First-principles data

Crystal  Symmetry  System  Functional  Remark  Result
CaFeGaO4  Cmcm  at 600 K  r2SCAN+U  -  median group velocity of heat-carrying phonons along the direction of lowest thermal conductivity 2.3 km/s; median relaxation time τ of the heat carriers in the most thermally resistive direction 4.9 ps
Sb2F7  P21/m  -  hybrid DFT (HSE06)  -  high-frequency dielectric constant 2.58; refractive index 1.61; Δn 0.109; R (below E$_g$) 0.054; α$_{el}$ 10.9 Å³ per formula unit
Zn$_2$MnTaO$_6$  No. 1  -  r2SCAN+U and HSE06  -  maximum longitudinal piezoelectric coefficient e$_{33}$* 1.01 C/m2; max. longitudinal piezo coefficient d 7.4 pC/N; highest piezoelectric d constant for shear deformation 12.2 pC/N; magnitude of the hydrostatic piezoelectric coefficient d$_h$ 1.2 pC/N; maximum longitudinal piezoelectric voltage coefficient 23.4 mV m/N; max. coupling kt² 1.3 %
La$_3$Ge$_3$Cl$_2$  No. 12  -  HSE06 with spin–orbit coupling  -  Seebeck coefficient S (undoped, DOS scattering, 300 K) -9 μV/K; Seebeck coefficient S (undoped, DOS scattering, 600 K) -19 μV/K; Seebeck coefficient S (undoped, DOS scattering, 900 K) -27 μV/K
Bi$_3$Mn$_4$O$_{12}$(NO$_3$)  No. 149  -  r2SCAN+U+rVV10  -  V/N 12.1 Å³ per atom
CdSiN2  Pna21  at 600 K  DFT (r2SCAN)  -  phonon frequency at which cumulative κ$_{lat}$ reaches 50% of the total 60 cm⁻¹; phonon frequency at which cumulative κ$_{lat}$ reaches 90% of the total 280 cm⁻¹
HgCd$_3$Te$_4$  No. 215  -  r2SCAN and r2SCAN+rVV10  signs depend on the cell's orientation  electrooptic constant r$_{41}$ -9.39 pm/V
CaBi$_4$O$_9$  No. 13  hole transport  r2SCAN with spin–orbit coupling  The undoped crystal's own electrons and holes change the coefficient by 10 μV/K or more up to 10¹⁸ per cm³ at 900 K, and the second set's often at heavier doping and lower temperature too. Those values hang on the gap, and on giving electrons and holes the same relaxation time. r2SCAN usually makes a gap too narrow. HSE06 gives these bands a gap of 2.13 eV  Seebeck coefficient (1e+18 cm⁻³ doping, 600 K) 738 μV/K; Seebeck coefficient (1e+19 cm⁻³ doping, 600 K) 540 μV/K; Seebeck coefficient (1e+20 cm⁻³ doping, 600 K) 342 μV/K; Seebeck coefficient (1e+21 cm⁻³ doping, 600 K) 151 μV/K
Ga7BN8  Cm  -  DFT (r2SCAN)  signs depend on the cell's orientation  optical-phonon contribution to the Pockels tensor element r$_{11}$ -1.07 pm/V; optical-phonon contribution to the Pockels tensor element r$_{42}$ -0.54 pm/V; optical-phonon contribution to the Pockels tensor element r$_{21}$ 0.66 pm/V; optical-phonon contribution to the Pockels tensor element r$_{62}$ 0.57 pm/V; optical-phonon contribution to the Pockels tensor element r$_{23}$ -0.41 pm/V; optical-phonon contribution to the Pockels tensor element r$_{31}$ 0.55 pm/V
SrPdCd$_2$  No. 63  -  DFT (r2SCAN)  -  superconducting transition temperature for μ* = 0.10 0.55 K; superconducting transition temperature for μ* = 0.16 0.00 K
guanajuatite (Bi$_2$Se$_3$)  -  -  r2SCAN with spin–orbit coupling  The undoped crystal's own electrons and holes change the coefficient by 10 μV/K or more up to 10¹⁸ per cm³ at 600 K and up to 10¹⁹ at 900 K, and the second set's often at heavier doping and lower temperature too. Those values, of which some even have their sign reversed, hang on the gap, and on giving electrons and holes the same relaxation time. r2SCAN usually makes a gap too narrow. HSE06 gives these bands a gap of 0.99 eV  thermopower S (undoped, T = 600 K) -264 μV/K; thermopower S (undoped, T = 900 K) -181 μV/K
SnSi$_2$S$_6$  No. 15  T/K = 300  DFT (r2SCAN)  -  κ$_L$ 2.7 W/(m·K); monoisotopic lattice thermal conductivity 2.7 W/(m·K); lattice thermal conductivity at a grain size of 100 nm 1.7 W/(m·K); lattice thermal diffusivity 1.8 mm²/s; constant-volume heat capacity 1.46 MJ/(m³ K); heat-capacity-weighted anharmonic linewidth-to-frequency ratio in percent 1.4
Na$_3$POS$_3$  No. 36  negative charge carriers (e⁻)  r2SCAN with spin–orbit coupling  -  Seebeck coefficient (1e+18 cm⁻³ doping, 300 K) -453 μV/K; Seebeck coefficient (1e+19 cm⁻³ doping, 300 K) -260 μV/K; Seebeck coefficient (1e+20 cm⁻³ doping, 300 K) -102 μV/K; Seebeck coefficient (1e+21 cm⁻³ doping, 300 K) -49 μV/K
Sc4SbN3  P63/mmc  at 600 K  DFT (r2SCAN)  -  median mean free path Λ of thermal energy carriers 7.2 nm; median group velocity of heat-carrying phonons 2.9 km/s; κ-weighted median phonon relaxation time 2.5 ps
BaPtTe  No. 194  T/K = 300  r2SCAN+rVV10  metallic, and in good metals electrons carry most of the heat; the lattice part leaves out scattering by electrons, so may be too high  κ$_{lat}$ (a axis) 2.4 W/(m·K); κ$_L$ along b 2.4 W/(m·K); κ$_L$ along c 1.9 W/(m·K)
ZnFeRhO$_4$  No. 74  T/K = 300  r2SCAN+U  -  a-axis lattice thermal conductivity of a single 100 nm grain 11 W/(m·K); b-axis κ$_{ph}$ within one 100 nm crystallite 13 W/(m·K); lattice thermal conductivity along the c axis within a single 100 nm grain 8.7 W/(m·K)